Computed values

PBE+D3(BJ) run on ZrCl4 (zirconium tetrachloride) in P2/c, -2.4% equibiaxial strain in (001) (remark: without LO-TO splitting) finished: ω_max(Γ) = 397 cm^-1
DFT-r2SCAN run on Li1 O6 Sb1 W1 in Imma (remark: doubtful) finished: reciprocal of the direction-averaged inverse hole effective mass = 2.562 m₀
DFT-PBEsol run on Ge7 Si1 in P-43m, +2% equibiaxial strain in (110) finished: lowest zone-center optical phonon frequency (negative if imaginary) = 74.16 cm^-1
AM05 run on S3 Se1 Zn4 in P3m1 finished: calculated VBM–CBM gap = 1.59 eV